First-principles data

Formula & Case & Method & Remark & Result \\
\hline
Zr2Al2O7 with an amorphous structure & one Ne atom, at one cell's lowest site, centred 2.14 Å from the nearest atom of the undisturbed glass, closest contact Ne to O 2.36 Å & r2SCAN+rVV10 & not checked against measurements; a learned potential made the glass & binding energy of the dissolved species in the host (free gas as zero, negative if bound) 0.89 eV; zero-point vibrational energy (ZPVE) correction to the solution energy 0.05 eV \\
amorphous InZnO_x (In/Zn = 5/1) & O atom (bonded to 3 In and 1 Zn at 2.04 to 2.24 Å), defect-free, quenched sample 5 & r2SCAN & such values missed their lab check; a learned potential made the glass & electric quadrupole coupling constant C_Q of the O-17 nucleus 3.22 MHz; η_Q 0.56 \\
glassy Ga2O3 & O vacancy holding one H (charge 0; with one electron trapped on metals) & HSE06 on r2SCAN geometries & not checked against measurements; a learned potential made the glass; such forms are almost never the stable ones; some sites may ionize in a larger cell & σ of the entire EPR pattern (In, Ga and H hfs), avg. of 33 sites 123.9 mT; minimum standard deviation of the full EPR spectrum due to In, Ga and H hyperfine coupling among 33 sites 41.4 mT; second-moment width √M_2 of the whole EPR spectrum from In, Ga and H hyperfine couplings (highest of 33 sites) 200.6 mT; 1σ spread over 33 sites in the rms width of the full EPR spectrum due to In, Ga and H hyperfine splittings 44.6 mT \\
the transition state for diffusion of F into the Si-terminated ZrSi2(021) surface & axes c < a < b, the most weakly bound atom of an adsorbed layer of 4.9 F atoms/nm² (3 per cell), with the others left on the surface, between its most stable site on the surface and that up to 2.58 Å deep & rev-vdW-DF2 & the saddle leads to a state with another adatom moved & F local-mode frequency, lower of two normal to the migration path, host frozen 258 1/cm; F vib. freq. (fixed host, higher of 2 modes ⊥ to path) 503 1/cm \\